Calculated properties

Calculations on the initial uptake of AsH3 with no inhibitor on bare Si0.5Ge0.5(100), with buckled dimers (p(2×2)) versus amorphous SiO2 with 4.1 OH per nm² (at 10 Pa precursor) with transition-state theory on r2SCAN+rVV10 (no better than guessing on published processes) (remark: this method missed its lab check on sticking probabilities; first steps on ideal surfaces, not a film's selectivity; one patch of a glass that a learned potential made; the limits are for a further step that takes 1 s or no time; the slab has a lower form; this approach missed its lab check on selectivity; uptake on bare SiGe may be too low) yield a lower limit of log10 of the uptake rate on bare SiGe over that on SiO2 (400 °C) of 13.8, a lower limit of log10 of the uptake rate on bare SiGe over that on SiO2 (500 °C) of 10.4, a lower limit of log10 of the uptake rate on bare SiGe over that on SiO2 (600 °C) of 7.7, a upper limit of log10 of the uptake rate on bare SiGe over that on SiO2 (400 °C) of 20.5, a upper limit of log10 of the uptake rate on bare SiGe over that on SiO2 (500 °C) of 18.1 and a upper limit of log10 of the uptake rate on bare SiGe over that on SiO2 (600 °C) of 16.2.